First-principles data

At the r²SCAN+rVV10 level, a Zr atom (in C9H24N3O3Zr; bonded to 3 N, and to 2 O of the surface) of the adsorbed product of the step O-Zr(NEtMe)3* + O3 → O-Zr(NEtMe)2(NMeCHMe-OOOH)* (earlier: Zr(NEtMe)4 binds at O-H and loses NEtMe as HNEtMe) on α-cristobalite SiO2(101) with 4.9 Q³ silanols/nm² (0.61 nm⁻² coverage) (remark: the product may have lower forms) shows a minimum bond distance r_min(Zr–N) of 2.04 angstrom, a d_max(Zr–N) of 2.15 angstrom, a min. Zr-O bond length (to surface) of 2.03 angstrom, a maximum Zr–O bond distance to the substrate of 2.52 angstrom and a vertical distance above the highest heavy atom of the adsorbate-free surface of 1.4 angstrom.